Simulation summary

Task: estimate the r²SCAN result for Na3U2HfN6 [C2/m].
Answer: U 6d electron count per atom (filled states) 1.9, mean energy of the filled uranium 6d states measured from the Fermi level -4.08 eV, U 5f electron count per atom (filled states) 2.6, mean energy of the filled uranium 5f states measured from the Fermi level -2.25 eV, Hf 5d electron count per atom (filled states) 1.9 and mean energy of the filled hafnium 5d states measured from the Fermi level -3.66 eV

Q: What does r²SCAN give for NbV6W [Amm2]?
A: The volume scaling exponent of the magnetic moment is 7.74 and the K is 176 GPa.

Task: estimate the r²SCAN result for CuMnGaS3 [Cm].
Answer: shortest Ga–S distance 2.24 Å, shortest Cu–S distance 2.28 Å and shortest Mn–S distance 2.38 Å

Task: estimate the r²SCAN+rVV10 result for Rb3K3MgCl8 [R-3m].
Answer: avg. Bader charge (Rb) 0.85 e, avg. Bader charge (K) 0.86 e, avg. Bader charge (Mg) 1.75 e and avg. Bader charge (Cl) -0.86 e

Task: estimate the HSE06 result for NiGa2MoO6 [C2/c].
Answer: computed bandgap 2.07 eV

Task: estimate the r²SCAN result for Ga2ScZr2 [P4/mbm].
Answer: mean imaginary part of the interband dielectric function from 800 to 2500 nm 37

Task: estimate the r²SCAN result for CaRh5Ti4 [P4/mmm].
Answer: reflectance at 450 nm 51 %, reflectance at 550 nm 44 %, reflectance at 633 nm 43 % and reflectance at 650 nm 44 %

Task: estimate the r²SCAN result for Cr2NiRh5 [I4/mmm].
Answer: lightness in the CIE L*a*b* color space 86, a* 1, CIELAB b* (+ yellow, − blue) -1 and C* 1

Q: What does r²SCAN give for GeTiV [P4/nmm]?
A: The nearest-neighbour spacing d(V–V) is 2.53 Å, the shortest V–Ge distance is 2.58 Å and the shortest Ti–Ge distance is 2.62 Å.

Q: What does r²SCAN give for Ca3Mg2Au4 [C2/m]?
A: The shortest Mg–Au distance is 2.69 Å and the shortest Ca–Au distance is 3.01 Å.

Task: estimate the r²SCAN result for CrPt6W [P4/mmm].
Answer: volume scaling exponent of the magnetic moment 0.06 and K 256 GPa

Task: estimate the r²SCAN+rVV10 result for C20H24N2O14Rb2 [P-1].
Answer: elastic tensor component C24 -1.2 GPa, elastic tensor component C25 -1.0 GPa, elastic tensor component C26 1.2 GPa, elastic tensor component C34 -3.8 GPa, elastic tensor component C35 -5.6 GPa and elastic tensor component C36 1.7 GPa

Task: estimate the r²SCAN result for Y2IrPtIn4 [Amm2].
Answer: avg. Bader charge (Y) 1.71 e, avg. Bader charge (Ir) -1.77 e, avg. Bader charge (Pt) -1.74 e and avg. Bader charge (In) 0.02 e

Task: estimate the r²SCAN result for MnPd7Te2 [I4/mmm].
Answer: heat of formation -0.32 eV atom⁻¹

Q: What does r²SCAN+U+rVV10 give for Cl8FeIn2 [C2/m]?
A: The conduction-band effective mass is 0.75 m_0.

Q: What does r²SCAN give for MgO6Pb2Re [Fm-3m]?
A: The net magnetization is 0.093 T and the P(E_F) is 96 %.

Q: What does r²SCAN+U give for C2MnO6Sr [R-3]?
A: The Mn 3d electron count per atom (filled states) is 5.2, the occupied Mn 3d band center relative to the valence band maximum is -1.94 eV, the C 2p electron count per atom (filled states) is 1.4, the occupied C 2p band center relative to the valence band maximum is -6.89 eV, the O 2p electron count per atom (filled states) is 4.9 and the occupied O 2p band center relative to the valence band maximum is -4.05 eV.

Task: estimate the HSE06 result for AgTe6Ti3 [R-3].
Answer: maximum absolute site-projected moment within Ti spheres 0.77 μB

Q: What does r²SCAN give for Al2Co2Cu2HfTi [P-4m2]?
A: The mean atoms-in-molecules (AIM) basin volume for Hf is 13.2 Å³, the mean atoms-in-molecules (AIM) basin volume for Ti is 9.9 Å³, the mean atoms-in-molecules (AIM) basin volume for Co is 17.7 Å³, the mean atoms-in-molecules (AIM) basin volume for Cu is 16.5 Å³ and the mean atoms-in-molecules (AIM) basin volume for Al is 8.8 Å³.

Q: What does r²SCAN give for Ge3In6La7Rh5 [P-6]?
A: The La 5d projected DOS at the Fermi level (states/eV per La atom) is 0.68, the La 4f projected DOS at the Fermi level (states/eV per La atom) is 0.091, the Rh 4d projected DOS at the Fermi level (states/eV per Rh atom) is 0.67, the In 5s projected DOS at the Fermi level (states/eV per In atom) is 0.027, the In 5p projected DOS at the Fermi level (states/eV per In atom) is 0.61 and the Ge 4s projected DOS at the Fermi level (states/eV per Ge atom) is 0.039.

Task: estimate the r²SCAN+rVV10 shifted to the HSE06 gap result for ordered Cs0.5Li0.5Cl [C2/c].
Answer: threshold energy for direct absorption of 1 per micrometer 6.74 eV, computed onset–gap separation (E_onset − E_gap) 0.07 eV, threshold energy for direct absorption of 10 per micrometer 7.42 eV, α_dir(589 nm) 0.00 per μm and maximum theoretical PV efficiency for a 0.5-micrometer-thick absorber (direct absorption only) 0.0 %

Task: estimate the r²SCAN result for O12P3SnTa [R3c].
Answer: principal EFG component V_zz at the Sn site 1.03 ×10²¹ V/m², Sn quadrupolar asymmetry parameter η_Q 0.00, principal EFG component V_zz at the Ta site 1.63 ×10²¹ V/m², Ta quadrupolar asymmetry parameter η_Q 0.00, magnitude of the Ta quadrupole coupling constant 125 MHz and frequency of the uppermost Ta NQR line 26.8 MHz

Q: What does r²SCAN+rVV10 give for In2MgTe4 [I-4]?
A: The mean atoms-in-molecules (AIM) basin volume for Mg is 7.7 Å³, the mean atoms-in-molecules (AIM) basin volume for In is 24.5 Å³ and the mean atoms-in-molecules (AIM) basin volume for Te is 47.4 Å³.

Task: estimate the r²SCAN result for IrNi2S4 [Imma].
Answer: total spin mag. moment incl. SO coupling 0.69 μB per formula unit

Task: estimate the r²SCAN result for AlAu4Ca2Ga3 [P-4m2].
Answer: heat of formation -0.63 eV atom⁻¹

Task: estimate the HSE06 result for ordered Hf0.875Zr0.125O2 [P1].
Answer: computed E_g (with SOC) 5.88 eV

Task: estimate the r²SCAN+rVV10 result for Sr2Pt2Sb [C2/c].
Answer: DOS at E_F with SOC 0.47 per eV per atom

Q: What does r²SCAN+U give for CsAgFeF6 [Pnma]?
A: The calculated density is 4.64 g/cm3.

Task: estimate the r²SCAN result for MgTi2 [I4/mmm].
Answer: interband contribution to ε_2 at 0.5 eV 35, interband contribution to ε_2 at 0.75 eV 40, interband contribution to ε_2 at 1 eV 43, interband contribution to ε_2 at 1.25 eV 36, interband contribution to ε_2 at 1.5 eV 32 and interband contribution to ε_2 at 2 eV 25

Q: What does r²SCAN+rVV10 give for the 121Sb Mössbauer spectrum of SrAgSb [P-62m]?
A: The average isomer shift relative to InSb is 1.10 mm/s.

Q: What does r²SCAN shifted to the HSE06 gap give for Sr2TiO4 [P21/c]?
A: The threshold energy for direct absorption of 1 per micrometer is 5.98 eV, the computed onset–gap separation (E_onset − E_gap) is 0.12 eV, the threshold energy for direct absorption of 10 per micrometer is 6.34 eV, the α_dir(589 nm) is 0.00 per μm and the maximum theoretical PV efficiency for a 0.5-micrometer-thick absorber (direct absorption only) is 0.0 %.

Task: estimate the r²SCAN result for GaNb6Rh [Pm-3].
Answer: Nb 4d electron count per atom (filled states) 4.2, mean energy of the filled niobium 4d states measured from the Fermi level -2.23 eV, Rh 4d electron count per atom (filled states) 8.1, mean energy of the filled rhodium 4d states measured from the Fermi level -3.42 eV, Ga 4s electron count per atom (filled states) 1.0 and mean energy of the filled gallium 4s states measured from the Fermi level -7.34 eV